Simulation summary

Task: estimate the r2SCAN meta-GGA result for an O atom (bonded to 1 In, 1 Ga and 2 Zn at 1.90 to 2.17 Å) in InGaZnO4 (amorphous, low density, 4.75 g/cm³) (quenched sample no. 1, free of defects) (remark: such values missed their lab check; a learned potential made the glass).
Answer: quadrupole coupling C_Q of ¹⁷O 2.18 MHz and field-gradient asymmetry η 0.72